Simulation summary

* T1-Mo5Si3, +1% (001) biaxial strain: GGA-PBE strain normal to the (001) plane -0.702 %
* tetragonal Ag5Pd3 [I4/mmm]: PET-OMat-S (machine-learned potential) lowest optical phonon at the zone centre (negative if imaginary) 72.33 cm⁻¹
* tetragonal La2RuAlO6 [P4/mmm]: PET-OMat-S (machine-learned potential) bulk modulus 190 GPa
* orthorhombic Li2AgCl3 [Immm]: PW91 hole mass (harmonic mean over directions) 1.355 m_e
* monoclinic IrCo2NiSi8 [C2/m]: r²SCAN theoretical band gap 0.00 eV
* rhombohedral Fe3PtNi4 [R-3m]: MACE-MPA-0 (machine-learned potential) volume 12.1 Å³ per atom
* Ca2SnSb [Amm2], +0.8% biaxial strain in the (010) plane: DFT-LDA (remark: doubtful) energy relative to the unstrained cell 0.875 meV/atom
* trigonal Mg2CdZn3O6 [P3m1], -1% (11-20) biaxial strain: HSE06@PBE theoretical band gap 2.88 eV
* monoclinic RbMg4ScAs4 [P2/m]: GGA-PBEsol hole mass (harmonic mean over directions) 0.204 m_e, shear modulus (Hill average) 33.36 GPa, Young's modulus (Hill average) 82.24 GPa
* Y2InN3 [P-3m1], on the lattice of Sc2InN3: GGA-PBE static permittivity 29.6
* KAlMo2O8 [P-3m1], at 6 GPa: GGA-PBE mean electronic relative permittivity 3.327, long-wavelength refractive index (mean over directions) 1.824, birefringence (extraordinary less ordinary index) -0.047
* TaW2S5Se, sheet: GGA-PBE density of states within about 0.2 eV of the Fermi level 0.329 states/eV per atom
* monoclinic YGaAlN3 [Cm]: DFT-LDA theoretical band gap 2.29 eV
* monoclinic PtLiAu2 [P2/m]: GGA-PBE density of states within about 0.4 eV of the Fermi level 0.373 states/eV per atom
* Pb2SSe [P4/mmm], at 1 GPa: GGA-PBE volume 28.1 Å³ per atom
* tetragonal ErVO4 [I-4m2]: GGA-PBE energy of formation -2.62 eV per atom